Calculated properties

According to PBE0-D3(BJ)//ωB97X-D3(BJ), gaseous W(CO)2(N2) (name: dicarbonyl(dinitrogen)tungsten) has an electronic energy of the triplet state with respect to the singlet state of 0.43 eV. According to r2SCAN-D4//ωB97X-D3(BJ), gaseous Ni(PH3) (name: (phosphine)nickel) has an electronic energy of the triplet state with respect to the singlet state of 0.45 eV.